Calculated properties

## Al₈P₅Bi₂As in Pm, #6
PBEsol+D3(BJ) results
remark: doubtful: it includes the strain energy of another functional's geometry
energy relative to the composition-weighted average of Al₈P₅As₃ and Al₈P₅Bi₃ in their Pm forms: 9.770 meV/atom